At the r2SCAN+rVV10 level, the etch step (*O)SiF3 + SF4(g) → *OSF3 + SiF4(g) (SF4 breaking the last Si-O back bond; once the site has reacted with 2 HF) on single-silanol-terminated (101) surface of α-cristobalite SiO2 with a hydroxyl density of 4.9 nm⁻² (simulation cell of 1.63 nm²) shows a length of the newly formed O–S bond in the product of 1.68 Å.